Relaxed structures from a DFT study of interstitial O near the interface of SiO2 on Si0.75Ge0.25(001) strained to Si

They can include metastable forms and reference structures, such as a clean host or a free molecule. Learned potentials proposed many of the starting structures, and made any amorphous part.

A periodic cell (Ge20H6O70Si113), relaxed in r2SCAN:
209
Lattice="10.8886 0 0 0 10.8886 0 0.5327 0.1803 30.2467" pbc="T T T"
O 2.827 8.212 0.135
O 8.339 2.719 0.235
Si 4.431 4.129 0.623
Si 1.672 7.118 0.586
Si 3.95 9.334 0.606
Si 1.296 1.301 0.696
Si 7.469 7.391 0.742
Si 9.161 9.116 0.736
Si 7.266 1.574 0.754
Si 9.45 3.79 0.827
Si 2.832 5.428 1.827
Si 2.842 0.054 1.948
Si 5.594 8.217 1.919
Si 5.701 2.781 2.044
Si 8.332 5.536 1.952
Si 0.113 8.219 1.958
Si 8.31 10.861 2.086
Si 0.058 2.621 2.166
Si 4.22 6.79 3.241
Si 4.229 1.414 3.306
Si 1.515 4.085 3.297
Si 1.489 9.573 3.33
Si 7.015 4.164 3.387
Si 9.713 6.815 3.357
Si 6.863 9.56 3.387
Si 9.631 1.289 3.512
Si 2.885 8.186 4.637
Si 2.888 2.771 4.687
Ge 0.152 5.422 4.739
Ge 5.547 5.461 4.728
Si 8.304 8.193 4.686
Ge 5.52 0.031 4.767
Si 8.326 2.769 4.769
Ge 0.146 10.837 4.834
Ge 1.541 1.418 6.145
Si 4.199 4.088 6.131
Ge 1.544 6.848 6.106
Ge 6.958 6.85 6.133
Si 4.169 9.514 6.125
Ge 6.942 1.416 6.154
Si 9.678 4.074 6.166
Si 9.62 9.48 6.158
Si 5.553 2.762 7.521
Si 8.316 5.439 7.512
Si 2.874 5.455 7.51
Si 5.558 8.208 7.513
Si 11.001 8.156 7.506
Si 2.863 10.886 7.522
Si 8.312 10.887 7.512
Si 0.144 2.751 7.55
Si 1.468 9.526 8.849
Si 4.207 1.394 8.867
Si 9.658 1.367 8.88
Si 1.522 4.107 8.895
Si 6.955 4.078 8.871
Si 4.204 6.836 8.875
Si 9.661 6.799 8.881
Si 6.945 9.545 8.873
Si 8.309 2.723 10.246
Ge 5.571 5.437 10.245
Si 2.826 8.201 10.22
Si 8.311 8.177 10.22
Si 2.887 2.757 10.253
Ge 11.014 5.436 10.301
Ge 5.578 10.93 10.253
Ge 11.008 10.871 10.28
Si 9.612 9.5 11.649
Si 4.157 9.571 11.574
Ge 1.541 1.392 11.667
Ge 6.955 1.409 11.723
Si 9.655 4.019 11.66
Si 4.224 4.084 11.67
Ge 6.965 6.82 11.652
Ge 1.506 6.868 11.712
Si 5.475 8.207 12.895
Si 2.899 5.443 13.042
Si 8.317 5.379 13.014
Si 11.008 2.685 13.058
Si 5.57 2.799 13.122
Si 10.957 8.226 13.085
Si 8.272 10.811 13.054
Si 2.938 10.929 13.054
Si 6.775 9.469 14.316
Si 9.663 1.247 14.394
Si 1.536 4.061 14.36
Si 9.616 6.744 14.374
Si 4.231 6.899 14.352
Si 1.507 9.619 14.363
Si 4.26 1.414 14.512
Si 6.968 4.14 14.495
Si 8.097 8.039 15.611
Si 8.369 2.678 15.729
Ge 11.067 5.445 15.744
Si 2.806 8.21 15.697
Si 0.438 0.265 15.783
Si 3.048 2.968 15.84
Ge 5.738 5.755 15.823
Ge 5.638 10.888 15.892
O 9.089 9.237 16.114
Si 10.068 3.695 16.959
Si 4.127 4.644 17.056
Si 1.724 6.645 17.076
Si 3.993 9.62 17.098
Si 7.315 1.181 17.196
O 10.993 10.282 17.181
Si 0.77 2.019 17.307
O 2.348 2.446 17.275
Ge 6.961 7.154 17.507
Si 9.486 9.861 17.533
O 2.915 5.629 17.602
H 3.061 10.566 17.778
O 8.439 0.168 17.864
O 4.914 4.036 18.346
H 9.673 4.034 18.335
O 6.634 2.012 18.423
O 0.938 7.297 18.354
Si 5.36 8.553 18.622
O 9.556 8.779 18.727
O 0.351 1.462 18.777
Si 6.203 3.416 19.097
O 7.477 4.425 19.137
O 9.597 6.237 19.297
Si 10.523 7.573 19.267
Si 7.983 5.955 19.391
O 5.955 9.844 19.469
O 4.772 7.521 19.767
Si 10.908 1.27 20.334
O 5.741 3.147 20.603
O 9.311 1.161 20.674
O 11.051 8.062 20.717
O 0.667 10.739 20.831
O 4.641 0.785 21.017
O 7.677 6.313 20.955
Si 5.638 10.407 20.963
O 0.597 2.571 21.067
O 3.191 2.924 21.306
Si 4.555 7.667 21.373
Si 4.668 2.335 21.489
Si 10.936 9.435 21.579
O 7.033 10.892 21.592
O 1.559 4.96 21.67
O 3.026 7.256 21.698
Si 8.596 0.254 21.824
O 4.917 9.199 21.778
Si 1.737 3.342 21.889
O 9.359 9.714 21.853
O 5.498 6.684 22.234
Si 6.994 6.11 22.414
Si 2.314 6.084 22.556
O 6.977 4.549 22.861
O 5.205 2.517 23.009
O 0.808 9.222 22.983
O 8.758 0.984 23.251
O 1.513 2.876 23.414
O 3.461 5.262 23.354
O 7.718 6.966 23.584
O 1.341 6.739 23.659
Si 6.202 3.497 23.831
H 1.988 3.308 24.131
Si 0.67 8.12 24.159
O 10.018 7.811 24.452
Si 8.115 1.219 24.708
O 7.216 2.566 24.672
O 5.343 4.371 24.891
Si 3.93 5.142 24.884
Si 8.6 7.24 24.913
O 7.219 10.806 25.126
O 4.065 6.601 25.548
O 1.364 8.673 25.49
O 2.762 4.238 25.564
O 9.346 1.458 25.728
O 8.771 5.836 25.719
O 7.956 8.366 25.895
O 5.445 8.861 25.945
Si 6.899 9.572 26.138
H 2.847 10.638 26.086
O 0.772 2.717 26.404
Si 4.549 7.692 26.645
Si 2.152 9.476 26.65
Si 10.163 2.259 26.862
Si 2.049 3.59 26.861
O 9.357 3.631 27.201
Si 8.986 5.214 27.2
O 3.247 8.428 27.27
O 3.134 2.635 27.577
O 5.297 4.184 27.642
O 6.95 10.208 27.635
O 1.652 4.809 27.833
O 5.401 6.867 27.761
O 1.096 9.992 27.766
O 10.197 6.05 27.911
O 5.399 1.476 27.953
O 7.611 5.402 28.021
O 10.341 1.214 28.096
Si 4.59 2.844 28.241
Si 6.032 5.478 28.315
Si 6.172 0.255 28.703
Si 0.588 5.56 28.784
Si 11.027 10.797 28.789
O 9.926 9.771 29.404
O 1.378 6.772 29.505
O 5.112 10.218 29.509
H 7.726 7.34 29.552
O 7.234 0.949 29.697
O 4.447 3.135 29.83
O 10.922 4.484 29.844
O 5.791 5.386 29.924
H 2.358 2.438 29.968
O 0.971 0.375 30.088

A periodic cell (Ge20H6O70Si113, charge +2), relaxed in HSE06:
209
Lattice="10.8886 0 0 0 10.8886 0 0.5327 0.1803 30.2467" pbc="T T T"
O 2.829 8.205 0.169
O 8.336 2.725 0.266
Si 4.418 4.124 0.645
Si 1.671 7.113 0.594
Si 3.947 9.328 0.63
Si 1.291 1.289 0.716
Si 9.156 9.111 0.742
Si 7.264 1.579 0.767
Si 9.451 3.795 0.837
Si 7.466 7.388 0.761
Si 2.827 5.43 1.839
Si 5.593 8.212 1.931
Si 2.832 0.042 1.965
Si 8.326 5.534 1.962
Si 0.105 8.21 1.958
Si 5.692 2.773 2.052
Si 8.306 10.857 2.084
Si 0.065 2.629 2.17
Si 4.213 6.787 3.24
Si 4.22 1.409 3.306
Si 1.515 4.088 3.301
Si 1.478 9.558 3.328
Si 7.007 4.159 3.383
Si 9.707 6.814 3.356
Si 6.862 9.56 3.384
Si 9.627 1.289 3.497
Si 2.878 8.178 4.626
Si 2.885 2.769 4.678
Ge 0.145 5.417 4.733
Ge 5.536 5.453 4.717
Si 8.303 8.194 4.674
Si 8.32 2.763 4.75
Ge 0.129 10.827 4.815
Ge 5.512 10.914 4.759
Ge 1.527 1.406 6.112
Ge 6.934 1.414 6.136
Si 4.192 4.083 6.121
Si 9.667 4.064 6.145
Ge 1.539 6.84 6.093
Ge 6.949 6.848 6.105
Si 4.159 9.504 6.106
Si 9.61 9.48 6.151
Si 11.019 2.731 7.513
Si 5.547 2.759 7.502
Si 2.866 5.448 7.495
Si 8.303 5.434 7.473
Si 5.546 8.197 7.483
Si 11.001 8.156 7.483
Si 2.846 10.877 7.485
Si 8.292 10.884 7.496
Si 4.182 1.384 8.817
Si 1.51 4.076 8.847
Si 6.946 4.087 8.839
Si 4.202 6.831 8.85
Si 9.646 6.797 8.827
Si 1.476 9.514 8.827
Si 6.919 9.534 8.844
Si 9.641 1.365 8.85
Si 2.88 2.743 10.209
Si 8.3 2.74 10.204
Ge 5.56 5.434 10.226
Ge 10.994 5.415 10.217
Si 2.846 8.199 10.202
Si 8.288 8.156 10.167
Ge 5.518 10.905 10.205
Ge 10.99 10.853 10.23
Ge 1.528 1.365 11.604
Ge 6.887 1.428 11.613
Si 4.206 4.069 11.631
Si 9.632 4.058 11.615
Ge 1.52 6.799 11.612
Ge 6.955 6.827 11.633
Si 9.597 9.466 11.584
Si 4.155 9.554 11.606
Si 11.042 2.742 12.946
Si 5.52 8.216 12.933
Si 8.203 10.817 12.891
Si 2.907 5.435 13.009
Si 8.292 5.392 13.007
Si 10.941 8.109 12.958
Si 2.88 10.917 13.047
Si 5.545 2.788 13.073
Si 9.552 1.366 14.129
Si 1.536 4.062 14.326
Si 4.252 6.869 14.332
Si 1.508 9.416 14.264
Si 6.834 9.538 14.333
Si 9.645 6.715 14.375
Si 4.231 1.407 14.454
Si 6.929 4.139 14.453
Si 10.671 10.569 15.232
Si 8.296 2.627 15.648
Si 8.248 8.155 15.591
Si 2.807 8.115 15.699
Si 2.919 2.829 15.792
Ge 11.052 5.362 15.769
Ge 5.711 5.717 15.845
Ge 5.554 10.884 15.873
O 9.503 9.437 16.035
O 1.98 1.891 16.833
O 10.829 0.209 16.923
Si 9.978 3.584 16.932
Si 4.064 4.518 17.082
Si 1.723 6.563 17.089
Si 3.938 9.588 17.085
Si 7.193 1.212 17.152
Si 0.508 1.809 17.464
Ge 6.986 7.26 17.488
O 2.867 5.515 17.614
Si 9.565 10.137 17.561
H 2.977 10.514 17.741
O 8.293 0.14 17.827
H 9.556 3.945 18.298
O 6.69 2.115 18.39
O 4.878 3.992 18.377
O 1.027 7.3 18.365
Si 5.338 8.609 18.631
O 9.937 9.046 18.625
O 0.391 1.404 18.99
Si 6.219 3.481 19.117
O 7.443 4.557 19.094
O 9.584 6.453 19.204
Si 10.641 7.677 19.267
Si 7.993 6.067 19.406
O 5.906 9.912 19.451
O 4.792 7.545 19.749
Si 10.933 1.288 20.568
O 5.799 3.171 20.617
O 11.116 8.136 20.723
O 9.329 1.153 20.783
O 4.675 0.834 21.035
O 7.768 6.337 20.984
Si 5.629 10.433 20.977
O 0.717 10.783 21.048
O 0.611 2.629 21.192
O 3.229 2.967 21.28
Si 4.574 7.678 21.369
Si 4.704 2.382 21.51
O 7.051 10.844 21.585
O 3.061 7.244 21.705
Si 10.964 9.437 21.697
O 1.6 4.975 21.761
O 4.894 9.22 21.754
Si 8.593 0.209 21.901
O 9.372 9.678 21.877
Si 1.813 3.369 21.971
O 5.561 6.718 22.185
Si 7.041 6.137 22.44
Si 2.38 6.098 22.627
O 6.998 4.58 22.877
O 5.231 2.565 23.019
O 0.806 9.181 23.088
O 8.754 0.914 23.321
O 3.545 5.287 23.393
O 1.679 2.833 23.471
O 7.739 6.993 23.611
O 1.429 6.747 23.739
Si 6.236 3.526 23.86
H 2.112 3.277 24.208
Si 0.693 8.079 24.269
O 10.051 7.717 24.507
O 7.252 2.577 24.665
Si 8.113 1.214 24.77
O 5.384 4.376 24.934
Si 3.969 5.141 24.94
Si 8.602 7.234 24.966
O 7.19 10.832 25.189
O 2.787 4.231 25.58
O 4.086 6.592 25.608
O 1.347 8.652 25.599
O 9.352 1.456 25.766
O 8.71 5.83 25.77
O 7.99 8.404 25.904
O 5.469 8.839 25.979
H 2.856 10.621 26.105
Si 6.904 9.576 26.183
O 0.779 2.722 26.416
Si 4.574 7.686 26.699
Si 2.176 9.475 26.718
Si 10.179 2.259 26.892
Si 2.055 3.591 26.878
O 9.367 3.626 27.224
Si 8.979 5.201 27.24
O 3.28 8.431 27.32
O 3.136 2.641 27.597
O 5.305 4.179 27.681
O 6.942 10.2 27.679
O 1.649 4.81 27.84
O 5.428 6.859 27.805
O 1.147 10.01 27.842
O 10.198 6.045 27.921
O 5.389 1.474 27.988
O 10.367 1.211 28.117
O 7.622 5.375 28.089
Si 4.586 2.844 28.27
Si 6.042 5.465 28.36
Si 6.166 0.258 28.735
Si 0.589 5.56 28.792
Si 11.029 10.795 28.827
O 9.924 9.758 29.413
O 1.385 6.763 29.517
H 7.721 7.33 29.575
O 5.112 10.227 29.551
O 7.23 0.957 29.718
O 4.422 3.141 29.855
O 10.92 4.495 29.862
H 2.368 2.383 29.96
O 5.787 5.379 29.964
O 0.916 0.37 30.162

A periodic cell (Ge20H6O70Si113, charge +1, net moment 1 μB), relaxed in HSE06:
209
Lattice="10.8886 0 0 0 10.8886 0 0.5327 0.1803 30.2467" pbc="T T T"
O 2.813 8.183 0.168
O 8.324 2.704 0.266
Si 1.655 7.091 0.597
Si 3.928 9.309 0.632
Si 1.267 1.273 0.725
Si 4.398 4.106 0.653
Si 9.135 9.091 0.727
Si 7.247 1.565 0.773
Si 9.439 3.773 0.839
Si 7.446 7.366 0.752
Si 2.805 5.407 1.842
Si 0.08 8.185 1.949
Si 5.574 8.186 1.927
Si 2.806 0.015 1.967
Si 8.305 5.51 1.955
Si 5.67 2.749 2.055
Si 8.284 10.831 2.077
Si 0.046 2.61 2.18
Si 4.194 6.76 3.237
Si 4.199 1.378 3.305
Si 1.498 4.064 3.307
Si 9.686 6.786 3.35
Si 1.452 9.525 3.324
Si 6.989 4.131 3.379
Si 6.843 9.531 3.381
Si 9.605 1.256 3.492
Si 2.851 8.143 4.621
Si 2.862 2.735 4.678
Si 8.295 2.725 4.744
Ge 0.12 5.388 4.733
Ge 5.511 5.417 4.709
Si 8.279 8.159 4.67
Ge 0.101 10.787 4.811
Ge 5.488 10.88 4.757
Ge 1.501 1.364 6.101
Ge 6.912 1.377 6.135
Si 4.172 4.046 6.119
Si 9.643 4.023 6.136
Ge 1.517 6.805 6.094
Ge 6.924 6.807 6.095
Si 4.132 9.465 6.098
Si 9.584 9.439 6.151
Si 5.521 2.718 7.501
Si 10.991 2.681 7.501
Si 2.841 5.405 7.493
Si 8.271 5.386 7.46
Si 5.516 8.149 7.469
Si 10.973 8.114 7.485
Si 2.814 10.832 7.473
Si 8.263 10.839 7.496
Si 4.149 1.336 8.803
Si 9.62 1.315 8.847
Si 1.483 4.021 8.83
Si 6.924 4.042 8.838
Si 9.612 6.741 8.814
Si 4.177 6.788 8.847
Si 1.447 9.476 8.825
Si 6.882 9.481 8.831
Si 8.258 8.105 10.15
Si 2.842 2.683 10.197
Si 8.276 2.683 10.199
Ge 10.952 5.341 10.192
Ge 5.536 5.39 10.221
Si 2.813 8.154 10.194
Ge 5.47 10.843 10.186
Ge 10.965 10.809 10.241
Ge 1.503 1.322 11.625
Ge 6.861 1.342 11.578
Si 4.177 4.007 11.604
Si 9.622 3.979 11.619
Ge 1.464 6.74 11.565
Ge 6.936 6.782 11.627
Si 9.562 9.405 11.573
Si 4.104 9.518 11.611
Si 2.838 5.366 12.942
Si 10.911 8.041 12.929
Si 5.488 8.18 12.91
Si 8.175 10.758 12.88
Si 5.508 2.691 13.019
Si 11.001 2.656 12.995
Si 8.279 5.327 12.981
Si 2.815 10.851 13.086
Si 9.531 1.228 14.172
Si 4.171 6.811 14.231
Si 1.517 4.024 14.331
Si 1.373 9.373 14.282
Si 6.797 9.498 14.326
Si 6.917 4.02 14.367
Si 9.643 6.636 14.358
Si 4.207 1.36 14.459
Si 8.226 8.083 15.53
Si 10.603 10.499 15.456
Si 8.306 2.577 15.62
Ge 5.685 5.639 15.621
Si 2.769 8.076 15.627
Si 2.972 2.864 15.8
Ge 11.048 5.327 15.796
Ge 5.57 10.881 15.894
O 9.421 9.364 16.16
O 11.153 0.281 16.813
Si 10.008 3.5 16.906
O 2.127 2.089 16.992
Si 4.133 4.563 17.031
Si 3.912 9.545 17.006
Si 1.747 6.557 17.085
Si 7.245 1.212 17.193
Si 0.604 1.753 17.431
O 2.929 5.537 17.575
H 2.948 10.461 17.668
Ge 7.275 7.693 17.763
Si 8.826 9.506 17.805
O 8.318 0.147 17.88
H 9.522 3.896 18.243
O 4.949 4.06 18.333
O 6.776 2.199 18.392
O 1.12 7.28 18.403
Si 5.287 8.675 18.633
O 10.073 9.067 18.721
O 0.479 1.495 18.996
Si 6.281 3.569 19.095
O 7.462 4.7 19.089
O 9.716 6.431 19.295
Si 10.751 7.692 19.32
O 5.733 10.038 19.43
Si 8.107 6.156 19.47
O 4.805 7.596 19.766
Si 10.976 1.315 20.532
O 5.836 3.244 20.594
O 9.37 1.178 20.772
O 11.235 8.136 20.789
Si 5.607 10.495 20.985
O 4.692 0.911 21.121
O 7.859 6.394 21.051
O 0.76 10.816 21.055
O 0.624 2.642 21.234
O 3.258 3.061 21.25
Si 4.601 7.723 21.384
Si 4.731 2.481 21.498
O 7.088 10.831 21.498
O 3.096 7.275 21.732
Si 11.015 9.472 21.699
O 1.602 5.008 21.798
O 4.915 9.265 21.781
Si 8.621 0.22 21.854
O 9.414 9.694 21.856
Si 1.835 3.397 21.965
O 5.602 6.76 22.188
Si 7.084 6.198 22.47
Si 2.397 6.133 22.642
O 7.053 4.644 22.923
O 5.241 2.68 23.013
O 0.808 9.244 23.13
O 8.712 0.913 23.293
O 3.565 5.324 23.415
O 1.764 2.84 23.467
O 7.746 7.065 23.656
O 1.454 6.795 23.754
Si 6.263 3.588 23.876
H 2.211 3.291 24.189
Si 0.715 8.122 24.286
O 10.082 7.736 24.557
Si 8.101 1.223 24.746
O 7.252 2.597 24.668
O 5.416 4.433 24.963
Si 3.983 5.166 24.958
Si 8.625 7.271 25
O 7.178 10.848 25.196
O 2.813 4.232 25.591
O 4.065 6.61 25.645
O 1.38 8.679 25.621
O 9.352 1.456 25.735
O 8.707 5.854 25.788
O 8.022 8.44 25.948
O 5.488 8.831 25.986
H 2.874 10.655 26.149
Si 6.91 9.592 26.192
O 0.774 2.718 26.393
Si 4.582 7.697 26.722
Si 2.196 9.499 26.745
Si 10.175 2.253 26.866
Si 2.046 3.588 26.865
O 9.365 3.621 27.205
Si 8.966 5.194 27.244
O 3.306 8.463 27.353
O 3.11 2.632 27.603
O 5.275 4.175 27.69
O 6.93 10.21 27.689
O 1.623 4.803 27.823
O 5.432 6.857 27.824
O 10.174 6.035 27.947
O 1.157 10.016 27.868
O 5.361 1.467 27.993
O 10.356 1.202 28.092
O 7.605 5.34 28.091
Si 4.559 2.837 28.276
Si 6.028 5.452 28.37
Si 6.141 0.256 28.743
Si 0.574 5.54 28.797
Si 11.008 10.794 28.826
O 9.903 9.747 29.398
O 1.377 6.74 29.515
H 7.697 7.308 29.566
O 5.093 10.216 29.556
O 7.205 0.958 29.72
O 4.396 3.128 29.86
O 10.918 4.466 29.863
H 2.35 2.357 29.962
O 5.775 5.358 29.973
O 0.862 0.375 30.176

A periodic cell (Ge20H6O70Si113, charge +1, net moment 1 μB), relaxed in HSE06:
209
Lattice="10.8886 0 0 0 10.8886 0 0.5327 0.1803 30.2467" pbc="T T T"
O 2.823 8.203 0.167
O 8.329 2.723 0.264
Si 1.665 7.109 0.597
Si 3.94 9.326 0.633
Si 1.289 1.288 0.718
Si 4.414 4.118 0.652
Si 9.154 9.111 0.747
Si 7.258 1.577 0.772
Si 9.443 3.794 0.835
Si 7.463 7.389 0.763
Si 2.823 5.428 1.841
Si 5.588 8.213 1.932
Si 2.829 0.041 1.968
Si 8.322 5.534 1.962
Si 0.102 8.208 1.961
Si 5.689 2.77 2.059
Si 8.303 10.858 2.088
Si 0.059 2.631 2.166
Si 4.211 6.788 3.241
Si 4.217 1.405 3.312
Si 1.51 4.085 3.303
Si 1.476 9.558 3.33
Si 7.005 4.16 3.385
Si 9.704 6.811 3.358
Si 6.858 9.559 3.387
Si 9.625 1.293 3.496
Si 2.877 8.179 4.63
Si 2.879 2.767 4.681
Ge 0.143 5.417 4.737
Ge 5.535 5.456 4.717
Si 8.3 8.193 4.676
Si 8.319 2.765 4.753
Ge 0.133 10.834 4.811
Ge 5.511 10.913 4.766
Ge 1.527 1.405 6.121
Ge 6.935 1.416 6.139
Si 4.19 4.084 6.116
Ge 1.539 6.841 6.096
Ge 6.947 6.847 6.11
Si 4.158 9.504 6.112
Si 9.613 9.486 6.14
Si 9.666 4.065 6.15
Si 11.018 2.732 7.521
Si 5.543 2.764 7.499
Si 2.869 5.446 7.493
Si 8.302 5.435 7.48
Si 5.546 8.196 7.491
Si 11.002 8.17 7.476
Si 2.848 10.877 7.495
Si 8.301 10.885 7.49
Si 4.187 1.389 8.822
Si 1.514 4.079 8.849
Si 6.94 4.085 8.842
Si 9.647 6.817 8.816
Si 1.476 9.515 8.835
Si 6.932 9.538 8.836
Si 9.642 1.361 8.858
Si 4.199 6.826 8.854
Si 2.878 2.742 10.216
Si 8.291 2.733 10.204
Ge 5.56 5.434 10.232
Ge 11.004 5.447 10.194
Si 2.842 8.191 10.208
Si 8.294 8.166 10.171
Ge 5.547 10.916 10.195
Ge 10.994 10.855 10.244
Ge 1.532 1.368 11.623
Ge 6.902 1.415 11.645
Si 4.206 4.066 11.639
Si 9.631 4.089 11.562
Ge 1.508 6.807 11.636
Ge 6.957 6.833 11.63
Si 9.602 9.468 11.6
Si 4.183 9.556 11.569
Si 11.014 2.786 12.902
Si 5.524 8.225 12.927
Si 8.222 10.806 12.933
Si 2.897 5.425 13.018
Si 8.293 5.386 12.985
Si 10.922 8.107 12.988
Si 2.91 10.882 13.023
Si 5.53 2.774 13.087
Si 9.566 1.406 14.104
Si 1.511 9.417 14.24
Si 1.523 4.038 14.33
Si 4.243 6.876 14.319
Si 6.925 4.143 14.437
Si 9.609 6.704 14.381
Si 6.849 9.509 14.351
Si 4.212 1.384 14.472
Si 0.379 0.288 15.144
Si 8.319 2.66 15.628
Si 8.256 8.145 15.646
Si 2.815 8.141 15.689
Si 2.901 2.814 15.828
Ge 11.057 5.374 15.752
Ge 5.691 5.707 15.823
Ge 5.588 10.89 15.872
O 9.43 9.24 16.135
O 10.904 0.237 16.895
Si 9.996 3.6 16.926
O 2.053 2.005 17.041
Si 7.257 1.217 17.131
Si 4.061 4.517 17.053
Si 1.728 6.579 17.074
Si 3.955 9.606 17.078
Si 0.519 1.828 17.504
Ge 6.936 7.221 17.458
Si 9.627 10.118 17.453
O 2.875 5.527 17.594
H 2.991 10.536 17.726
O 8.39 0.186 17.775
O 4.901 3.997 18.343
H 9.563 3.982 18.284
O 6.723 2.112 18.371
O 1.026 7.299 18.356
Si 5.329 8.586 18.62
O 10.034 9.163 18.663
O 0.339 1.425 19.024
Si 6.236 3.478 19.087
O 7.462 4.551 19.106
O 9.548 6.536 19.171
Si 10.64 7.738 19.237
Si 7.974 6.087 19.377
O 5.931 9.867 19.465
O 4.747 7.541 19.745
Si 10.898 1.276 20.59
O 5.788 3.163 20.584
O 11.123 8.115 20.725
O 9.297 1.141 20.822
O 4.68 0.818 21.01
O 7.756 6.347 20.969
Si 5.624 10.407 20.973
O 0.695 10.776 21.069
O 0.583 2.603 21.246
O 3.216 2.941 21.266
Si 4.547 7.671 21.36
Si 4.701 2.368 21.475
O 7.029 10.811 21.629
O 3.039 7.23 21.716
Si 10.953 9.414 21.689
O 1.591 4.943 21.784
O 4.861 9.212 21.756
Si 8.578 0.17 21.917
O 9.359 9.642 21.883
Si 1.811 3.336 21.981
O 5.544 6.716 22.177
Si 7.029 6.139 22.414
Si 2.366 6.079 22.632
O 6.988 4.581 22.861
O 5.227 2.56 22.989
O 0.793 9.16 23.088
O 8.758 0.858 23.348
O 3.542 5.281 23.398
O 1.721 2.8 23.487
O 7.721 6.985 23.603
Si 6.23 3.517 23.831
O 1.415 6.723 23.752
H 2.153 3.261 24.212
Si 0.679 8.061 24.265
O 10.037 7.703 24.513
O 7.251 2.57 24.635
Si 8.101 1.204 24.773
O 5.381 4.353 24.924
Si 3.973 5.13 24.938
Si 8.582 7.227 24.955
O 7.163 10.839 25.213
O 2.79 4.226 25.588
O 4.097 6.577 25.614
O 1.33 8.634 25.6
O 9.333 1.457 25.78
O 8.689 5.827 25.771
O 7.971 8.401 25.895
O 5.453 8.838 25.995
H 2.849 10.598 26.1
Si 6.89 9.572 26.191
O 0.771 2.72 26.422
Si 4.564 7.675 26.705
Si 2.162 9.457 26.713
Si 10.17 2.258 26.897
Si 2.05 3.589 26.88
O 9.362 3.628 27.227
Si 8.971 5.203 27.238
O 3.262 8.41 27.321
O 3.131 2.638 27.602
O 5.303 4.176 27.683
O 6.937 10.186 27.692
O 1.644 4.809 27.84
O 5.42 6.855 27.816
O 1.136 10.005 27.835
O 10.194 6.048 27.912
O 5.387 1.47 27.987
O 10.363 1.211 28.121
O 7.618 5.374 28.096
Si 4.583 2.84 28.272
Si 6.038 5.461 28.367
Si 6.159 0.254 28.74
Si 0.581 5.56 28.79
Si 11.027 10.793 28.827
O 9.922 9.758 29.416
O 1.377 6.76 29.518
H 7.719 7.334 29.576
O 5.1 10.227 29.551
O 7.221 0.955 29.721
O 4.422 3.136 29.857
O 10.906 4.493 29.852
H 2.366 2.382 29.961
O 5.785 5.372 29.969
O 0.923 0.366 30.156
